gas-phase ligand-exchange reaction SiBr₄ + Al(C₂H₅)₃ → SiBr₃CH₂CH₃ + Al(C₂H₅)₂Br / transition-state theory with Eckart tunneling on r2SCAN-D4//ωB97X-D3(BJ) (remark: not checked against measurements) / decadic logarithm of the reaction rate constant in cm³ per molecule per second at 100 °C in the high-pressure limit: -26.9 / decadic logarithm of the reaction rate constant in cm³ per molecule per second at 200 °C in the high-pressure limit: -24.6 / decadic logarithm of the reaction rate constant in cm³ per molecule per second at 300 °C in the high-pressure limit: -23.0 / decadic logarithm of the reaction rate constant in cm³ per molecule per second at 400 °C in the high-pressure limit: -21.9
a-Si₃N₄ (NH₂ areal density = 4.3 nm⁻², NH areal density = 4.3 nm⁻²), etch step (*N)2(*NH)Si(NH2) + HF(g) + HF(g) → (*N)2SiF(NH2)···*NH2 + HF(g) (HF adding across the Si-N back bond (to *NH), with a second HF as the proton's relay), the Si atom with initial neighbours N 1.71 Å, N 1.71 Å, N 1.81 Å, N 1.85 Å, 1.16 nm² slab cell / rev-vdW-DF2//r2SCAN+rVV10 (remark: r2SCAN+rVV10 missed its lab check on barriers; a higher saddle may lie on the way; its edge-sharing tetrahedra may be unusually reactive; one patch of a glass that a learned potential made; one site of one small amorphous model; other bonds change too; the saddle covers only a later part of the step; the saddle covers only part of the step; the surface is metastable, as it has a lower form) / reverse activation energy relative to the adsorbed products: 2.32 eV
TaB₂ [P6/mmm, No. 191], boron-site zinc / RPBE on r2SCAN geometries (remark: not checked against measurements) / heat of solution of zinc (references: bulk Zn and bulk B): 2.82 eV
bare m-ZrO₂(1̄11) surface, Cl atom (in Cl3Ti; bonded to Ti) of the adsorbed product of the step TiCl3* → TiCl2* + Cl* (earlier: TiCl4 dissociates at its bond to Cl), adsorbed at a surface density of 0.75 × 10¹⁴ per cm² / PBEsol ΔSCF on r2SCAN+rVV10 geometries (remark: not checked against measurements; the product may have lower forms) / EB(Cl 2p3/2) − EB(Cl 2p3/2, Cl bonded to Ti in TiCl₄ gas): -2.24 eV
HfO₂:(La,V) in the polar Pca2₁ phase, on 6.25% and 6.25% of cation sites respectively, zero stress, single Hf₂₈La₂V₂O₆₄ SQS, homogeneous polarization switching via the tetragonal phase / DFT-r2SCAN (remark: the same calculation in r2SCAN+rVV10 missed its lab check; the tetragonal structure is distorted; real films switch at far lower fields) / intrinsic switching field from the maximum slope of the energy path, forward: 6.6 MV/cm / intrinsic coercive field for backward switching, from the steepest slope of the energy path: 15.8 MV/cm
Pt transport along the Σ11 (113)/[11̄0] symmetric tilt grain boundary in face-centred cubic Ir / DFT-PBEsol (remark: the same calculation in r2SCAN missed its lab check) / energy of Pt in the substitutional position above its ground-state configuration there: 0.00 eV / substitutional platinum–iridium vacancy pair energy relative to the most stable platinum state there: 1.50 eV
elementary step Si₃H₈* → SiH₃SiH₂SiH₂* + H* on the Si-terminated (101̄2) surface of TaSi₂ at a preadsorbed Si coverage of 11.8 nm⁻², A = 1.53 nm² / harmonic transition-state theory on optB88-vdW//rev-vdW-DF2 (remark: the same calculation in rev-vdW-DF2 missed its lab check on clean surfaces' barriers) / log10 of the rate constant of the forward reaction in s⁻¹ at 200 °C: 6.3 / log10 of the rate constant of the forward reaction in s⁻¹ at 300 °C: 7.3 / log10 of the rate constant of the forward reaction in s⁻¹ at 400 °C: 8.0 / base-10 logarithm of the per-site reverse rate constant in s⁻¹ at 300 °C and unit coverages: -1.7 / log10 of the fraction of gas-phase collisions with the surface that lead to reaction at 300 °C: -2.9
SiH(NMe2)3 adsorbed on fluorinated β-Ga2O3(010), with 2.9 terminal F and 8.7 bridging F per nm², coverage 0.73 × 10¹⁴ cm⁻², molecular state / r2SCAN+rVV10 (remark: not checked against measurements; the surface is metastable, as it has a lower form) / adsorption energy (negative if bound): -2.97 eV
the aqueous cleavage of the Si-Si bond of SiH2(SiH3)-SiH3 (a cluster model of silicon) by HF2⁻, no further explicit waters, etchant at 1 mol/L, associative path / ωB97M-V/SMD//B3LYP-D4 (remark: this method missed its lab check; with so few waters the separated reactants lie too high, so the etchant seems too reactive) / electronic complexation energy (reactant complex minus separated reactants): -14.2 kJ mol⁻¹ / electronic energy ΔE of the first TS (formation of the silicon-fluorine bond) with the isolated reactants as zero: 35.6 kJ mol⁻¹ / ΔE_elec of the first intermediate (adduct) vs. separated reactants: 13.3 kJ mol⁻¹ / ΔEel(TS2, Si–Si cleavage) vs. separated reactants: 36.5 kJ mol⁻¹ / E_elec rel. to isolated reactants (2nd intermediate, bond broken, new group on centre): 35.5 kJ mol⁻¹ / electronic energy of the hydrogen-transfer transition state (TS3) referenced to the infinitely separated reactants: 42.7 kJ mol⁻¹
Al(C₂H₅)₃(ads) → Al(C₂H₅)₂(ads) + C₂H₅(ads) on Al₃Ti(110) (Al termination, Cl precoverage 10.0 nm⁻²), A = 1.4 nm² / harmonic transition-state theory on rev-vdW-DF2 (remark: this method missed its lab check on clean surfaces' barriers; the layer has a lower arrangement that the search missed; the surface itself rearranges; may include a further rebuilding of the surface; no saddle was found on the path; may be too fast, as any rise to the separated fragments isn't counted) / decadic logarithm of the reactive sticking coefficient at 300 °C in the absence of blocking by the layer: -2.7
reaction HI* → H* + I* on Rh(111) precovered with 1.9 (MeCp) per nm², A = 1.57 nm² / r2SCAN+rVV10//rev-vdW-DF2 (remark: the same calculation in rev-vdW-DF2 missed its lab check on clean surfaces' barriers; the saddle is mainly another motion than the bond's breaking; the slab's lower magnetic state isn't used) / Ea,rev (from separately adsorbed products): 2.29 eV
near-interface Mo vacancy in the amorphous SiO₂/monolayer MoS₂ stack, z = 3.1 Å into the ML MoS₂ from interface 2, site with 6 S nearest neighbours / HSE06+D3(BJ) (remark: one site in one model; the carrier is trapped on other atoms nearby; this method missed its lab check) / isotropic part of the 95Mo hyperfine tensor at the atom with the largest spin, charge state 0: 26.2 MHz
a-GaZnO (Ga:Zn = 1:1), Ga atom (with a share of the trapped electrons; neighbours O at 1.85, 1.87 and 1.89 Å; nearest metal Ga at 2.46 Å; 1.64 Å from the defect) at an O vacancy with one H 2.2 Å away (charge -1; as H on metal; the missing O was bonded to 2 Ga and 2 Zn; the metals nearest to the vacant site are Ga at 1.4 Å, Ga at 1.6 Å, Zn at 2.1 Å, Zn at 2.6 Å and Zn at 2.7 Å) / HSE06 ΔSCF on r2SCAN geometries (remark: not checked against measurements; a learned potential made the glass; metals trap two of the electrons; without the cell's charged background, about 0.2 eV higher per unit of positive charge) / Ga 2p chemical shift in binding energy, referenced to the average of all Ga sites in the defect-free film: -0.75 eV
a-InGaZnO (In:Ga:Zn = 1:4:1), Zn atom (with a share of the trapped electrons; neighbours O at 1.96 and 2.06 Å; H at 2.23 Å; nearest metal Ga at 2.41 Å; 1.56 Å from the defect) at an O vacancy holding one H (charge -1; as H on metal; the missing O was bonded to 2 Ga and 1 Zn; nearest metals Zn at 1.6 Å, Ga at 1.7 Å, Ga at 1.9 Å, Ga at 3.2 Å and Ga at 3.2 Å) / DFT-r2SCAN (remark: such values missed their lab check; a learned potential made the glass; metals trap two of the electrons, and in HSE06 such forms are almost never as stable as charge +1) / C_Q(⁶⁷Zn): 36.2 MHz / quadrupolar asymmetry parameter ηQ: 0.60
Si [P6₃/mmc, No. 194], brittle cleavage parallel to the (101̄0) crystallographic plane, hex-diamond structure, cleavage through the 2.21 Å gap between atomic planes / PBEsol on rescaled r2SCAN geometries (remark: not checked against measurements) / relaxed cleavage energy (sum over both faces, 1×1 cell): 2.53 J m⁻² / rigid W_sep (both faces together, unrelaxed): 2.92 J m⁻² / peak cohesive stress in unrelaxed cleavage, approximated by the stress at r2SCAN's peak-stress opening: 22.4 GPa
HfSiO4 [I41/amd], Sb on Hf's site, charge 0, spin 1/2, about D2d symmetry, nucleus: O with 1 Si at 1.62 Å and 2 Hf at 2.11 to 2.27 Å, 4.54 Å from the atom with the most spin, mean of 4 alike / r2SCAN on HSE06 geometries (remark: this charge is never the stable one; in a test radical the isotropic part was over 25% off the all-electron value) / ¹⁷O isotropic hyperfine coupling constant: -7.91 MHz / anisotropic ¹⁷O hyperfine coupling constant b (A∥ = a + 2b): -2.00 MHz
bare C54-TiSi2(001), surface Ti atom (bonded to 8 Si, and to N of the adsorbate; 0.1 Å above the adsorbate-free surface's top heavy atom; one of 2 alike) beside intact adsorbed HfCp(NMe2)3, coverage 0.64 per nm² / PBEsol ΔSCF on r2SCAN+rVV10 geometries (remark: its lab check passed, but had no case like this; the thin slab distorts; the surface is metastable, as it has a lower form; partly dissociated, with a bond stretched by over 18%; at best metastable, as a reacted form is lower) / titanium 2p3/2 core-electron binding energy shift (ΔCEBE) from the same level in the substrate: 0.68 eV
InSe monolayer, free-standing, with one top-side Se point vacancy and one Nb atom / rev-vdW-DF2 on r2SCAN+rVV10 geometries (remark: the same calculation in r2SCAN+rVV10 missed its lab check; the highest hop lies on one face, not in the crossing) / ETS (through-sheet penetration, free atom = 0): -3.06 eV / energy change from an adatom on the pristine sheet to the transition state for crossing the sheet: 0.25 eV
gas-phase insertion transition state [RhH(CO)₄···SiCl₂]‡ leading to Rh(SiHCl₂)(CO)₄, singlet-state reaction / ωB97X-D3(BJ) / r_Rh–H (breaking bond): 1.77 Å / bond order (Mayer) of the Rh–H bond undergoing cleavage: 0.46 / d(Rh–Si) of the forming bond: 2.87 Å / Mayer bond order of the forming Rh-Si bond: 0.28 / d(Si–H) of the forming bond: 1.79 Å / Mayer bond order of the forming Si-H bond: 0.48
tungsten interstitial in amorphous hydrogenated silicon, 10 at.% hydrogen, charge state +1, EF at midgap, averaged over the lowest-energy site of each cell / DFT-r2SCAN (remark: not checked against measurements; a learned potential made the glass; charge or spin leaves the guest in some cells) / incorporation energy with respect to bulk W: 0.50 eV / solution energy (atomic W reference): -7.42 eV
hexagonal La₂O₃ [P3̄m1, No. 164], lanthanum-site iridium / DD-RSH-CAM (remark: spin-orbit coupling matters here, and is left out; less sure for a partly filled d or f shell; r2SCAN misplaces the host's 4f levels; the host's gap may be too wide) / (+3/+2) CTL above the VBM: 1.96 eV / (+3/+2) CTL below the CBM: 4.27 eV / (0/−1) CTL above the VBM: 3.40 eV / (0/−1) CTL below the CBM: 2.83 eV / (−1/−2) CTL above the VBM: 3.88 eV / (−1/−2) CTL below the CBM: 2.35 eV
Al(CH₃)₃F* → Al(CH₃)₂F* + CH₃* on Mo(321) / harmonic transition-state theory on optB88-vdW//rev-vdW-DF2 (remark: the same calculation in rev-vdW-DF2 missed its lab check on barriers; a bond is so stretched that an adsorbate may be little more than its pieces) / log10 of the rate constant of the forward reaction in s⁻¹ at 200 °C: 12.7 / log10 of the rate constant of the forward reaction in s⁻¹ at 300 °C: 12.8 / log10 of the rate constant of the forward reaction in s⁻¹ at 400 °C: 12.8
phosphorus adatom on tungsten (100) / r2SCAN+rVV10 (remark: not checked against measurements; the program warned about an electronic state; the slab's magnetism may be an artefact) / E_ads (vs. isolated atom, negative = bound): -7.179 eV
a-GaZnO (Ga:Zn = 1:2), Zn atom (bonded to 4 O at 1.89 to 2.13 Å), defect-free, melt-quenched sample 5 / DFT-r2SCAN (remark: such values missed their lab check; a learned potential made the glass) / C_Q(⁶⁷Zn): -24.3 MHz / quadrupolar asymmetry parameter ηQ: 0.69